Simulation summary

| formula | case | theory | remark | free-energy increase ΔG at 25 °C between the two states identified by ωB97M-V as setting the barrier [kJ mol⁻¹] |
|---|---|---|---|---|
| Si-H cleavage by NH$_{2}$O⁻(aq) in Si(SiH$_{3}$)(OH)$_{2}$-H (cluster model for Si) | plus 3 explicit H2O, etchant conc. 1 M, proceeding associatively | B3LYP-D4/C-PCM | this method missed its lab check; a lower path may exist | 82.7 |
| Ge–O bond cleavage in Ge(OH)$_{3}$-OSiH$_{3}$ (a cluster model of SiGe oxide) by HF in aqueous solution | with 1 more explicit water and 1 M etchant, adduct-forming associative path | B3LYP-D4/C-PCM | this method missed its lab check | 52.6 |
| OH⁻/N(CH$_{3}$)$_{4}$⁺ etching of the Ge-H bond of the GeH$_{2}$(GeH$_{3}$)-H cluster (model for Ge) in water | microsolvated by 3 additional H2O, c(preassociated etchant) = 1 mol/L, direct path without an adduct | B3LYP-D4/C-PCM | this method missed its lab check; rough, as its top isn't a saddle; ωB97M-V's barriers for Ge and SiGe are far above those from measured etch rates | 130.1 |
| aqueous OH⁻ attack on the Si-H bond of Si(SiH$_{3}$)$_{2}$F-H, a cluster model of silicon, in the presence of N(CH$_{3}$)$_{4}$⁺ | explicit solvation by 3 extra waters, 1 molar etchant in preassociated form, associative channel | B3LYP-D4/C-PCM | this method missed its lab check | 44.8 |
| breaking of the silicon-silicon bond in Si(SiH$_{3}$)F$_{2}$-SiH$_{3}$ (a molecular model of silicon) by the F⁻ ion in water | with 1 more explicit water and 1 M etchant, adduct-forming associative path | B3LYP-D4/C-PCM | this method missed its lab check; rough, as its top isn't a saddle; with so few waters the barrier may be far off | 80.9 |
| HF$_{2}$⁻-induced cleavage of the Si-C bond of SiF$_{3}$-CH$_{2}$OH in water (cluster model of an as-deposited or plasma-treated low-k film) | plus 3 explicit H2O, etchant conc. 1 M, proceeding associatively | B3LYP-D4/C-PCM | this method missed its lab check | 123.3 |
| Sn–N hydrolysis step in wet etching of surface-oxidized tin nitride by pure water (Sn(OH)$_{3}$-NHSn(OH)$_{3}$ cluster) | hydrolysis in pure water, 3 additional explicit water molecules | B3LYP-D4/C-PCM | this method missed its lab check; the metal has fewer neighbors than in many solids, so may react far more easily than its film; the metal may hold too few waters; ωB97M-V's barriers on metals are below measured ones; forms with a further bridge, which can be much lower, were left out | 62.9 |
| cleavage of the SiH-Si backbond by NH$_{2}$O⁻ in water at a corner of the H-capped Si10 cage model of Si(111) | plus 3 explicit H2O, etchant conc. 1 M, proceeding associatively | B3LYP-D4/C-PCM | this method missed its lab check | 87.8 |
| breaking of the Al-N bond in a cluster model of AlN, AlF$_{2}$(H$_{2}$O)-NHAl(OH)$_{2}$(H$_{2}$O), on reaction with OH⁻ in the aqueous phase | 3 additional explicit water molecules, 1 M etchant, hydrolysis | B3LYP-D4/C-PCM | this method missed its lab check; the metal has fewer neighbors than in many solids, so may react far more easily than its film; the metal may hold too few waters; ωB97M-V's barriers on metals are below measured ones; forms with a further bridge, which can be much lower, were left out | 37.1 |
| the aqueous cleavage of the Ge-O bond of GeH(SiH3)2-OH (a cluster model of SiGe) by HCl | 3 further explicit waters, etchant at 1 mol/L, its parts already together, associative path | B3LYP-D4/C-PCM | this method missed its lab check | 20.4 |
| F⁻-induced Ge–H bond scission in the SiGe model cluster Ge(GeH$_{3}$)(SiH$_{3}$)$_{2}$–H in water | 3 more waters included explicitly, 1 mol dm⁻³ etchant, proceeds directly with no adduct | B3LYP-D4/C-PCM | this method missed its lab check; ωB97M-V's barriers for Ge and SiGe are far above those from measured etch rates | 181.4 |
| Si(CH$_{3}$)$_{2}$(OH)–OSi(OH)$_{3}$ + H$_{2}$PO$_{4}$⁻(aq) (Si–O cleavage, low-k SiCOH cluster model) | plus 3 explicit H2O, etchant conc. 1 M, proceeding associatively | B3LYP-D4/C-PCM | this method missed its lab check; a lower path may exist | 117.2 |
| F⁻-induced Si–O bond scission of Si(OH)$_{3}$-OH in water | with 1 more explicit water and 1 M etchant, adduct-forming associative path | B3LYP-D4/C-PCM | this method missed its lab check; with so few waters the barrier may be far off | 71.2 |
| the aqueous cleavage of the Si-O bond of SiH3-OH by water (helped by H3PO4) | 3 further explicit waters, etchant at 1 mol/L, associative path | B3LYP-D4/C-PCM | this method missed its lab check | 56.7 |
| wet-etch step in which HF and H$_{3}$O⁺ in water jointly break the Si-Ge bond of the SiGe cluster model SiH$_{2}$(GeH$_{3}$)-GeH$_{3}$ | explicit solvation by 3 extra waters, 1 molar etchant in preassociated form, associative channel | B3LYP-D4/C-PCM | this method missed its lab check; ωB97M-V's barriers for Ge and SiGe are far above those from measured etch rates | 142.4 |
| Si-Si oxidation in SiH$_{2}$(OH)-SiH$_{3}$ (Si cluster model) by aqueous H$_{2}$O$_{2}$ + HF | 3 extra waters included explicitly, relative to the preassociated etchant at 1 M, multistep oxidation path | B3LYP-D4/C-PCM | this method missed its lab check | 89.9 |